Ge₂SeS (Pmc2₁), +2.4% (001) biaxial strain by rev-vdW-DF2 -> elastic strain energy 7.041 meV per atom, avg. in-plane stress (+ = tension) 2.008 GPa
SnGeSi₄ (Imm2), -2.25% (001) biaxial strain by LDA -> elastic strain energy 10.47 meV per atom, avg. in-plane stress (+ = tension) -3.449 GPa
Cd₆TeS₃Se₂ (Cm), +0.5% (001) biaxial strain by PBE -> elastic strain energy 0.274 meV per atom, avg. in-plane stress (+ = tension) 0.304 GPa
BaSrZrTiO6 (F-43m), +2% biaxial strain in the (001) plane, other dimensions held by r2SCAN -> elastic strain energy 12.76 meV per atom, avg. in-plane stress (+ = tension) 7.573 GPa
GeSiO₄ (Cmmm), +3% strain along [100], no Poisson relaxation by rigid-ion Morse (force field) -> elastic strain energy 10.42 meV per atom, uniaxial stress (tension positive) 11.90 GPa
Sr₂SiCO₆ (R32), (0001) plane strained biaxially by +3%, remaining dimensions unchanged by PBE -> elastic strain energy 12.47 meV per atom, avg. in-plane stress (+ = tension) 4.109 GPa
4H-SiC, +1% (101̄0) biaxial strain by PBEsol -> elastic strain energy 3.436 meV per atom, avg. in-plane stress (+ = tension) 5.311 GPa
Cd₂InVO₆ (cadmium indium vanadium oxide) (C2/m), +1% strain applied along the [001] axis by MACE-MPA-0 (machine-learned potential) -> elastic strain energy 0.783 meV per atom, uniaxial stress (tension positive) 2.076 GPa
SiO₂ (P6₃22), +1.5% (112̄0) biaxial strain by r2SCAN -> elastic strain energy 4.349 meV per atom, avg. in-plane stress (+ = tension) 2.888 GPa
GaAl₃O₆ (gallium aluminum oxide) (R3), +2% strain along [112̄0], no Poisson relaxation by PBEsol -> elastic strain energy 4.483 meV per atom, uniaxial stress (tension positive) 8.497 GPa
TiNbO₄ (titanium niobium oxide) (Pmn2₁), (100) plane strained biaxially by +2.4%, remaining dimensions unchanged by SevenNet-l3i5 (machine-learned potential) -> elastic strain energy 16.77 meV per atom, avg. in-plane stress (+ = tension) 8.923 GPa
In₅PAs₄ (Cm), -4.5% (001) biaxial strain by r2SCAN -> elastic strain energy 37.38 meV per atom, avg. in-plane stress (+ = tension) -4.897 GPa
corundum-type In₂O₃, +2% (0001) biaxial strain by PBE -> elastic strain energy 9.031 meV per atom, avg. in-plane stress (+ = tension) 5.571 GPa
WMoSe4, sheet, +3% biaxial strain in its plane by Stillinger-Weber (force field) -> elastic strain energy 24.41 meV per atom, mean in-plane 2D stress (positive = tensile) 3.865 N/m
tetragonal PbTiO₃ (P4mm), -1.5% strain applied along the [110] axis by PET-OMat-S+D3(BJ) (machine-learned potential) (remark: doubtful: it relaxed to a cell whose proportions differ from the given one's by over 8%) -> elastic strain energy 1.448 meV per atom, uniaxial stress (tension positive) -2.094 GPa
Cd₄S₂SeTe (Cm), -3% (001) biaxial strain by PET-OMat-S (machine-learned potential) -> elastic strain energy 10.61 meV per atom, avg. in-plane stress (+ = tension) -1.970 GPa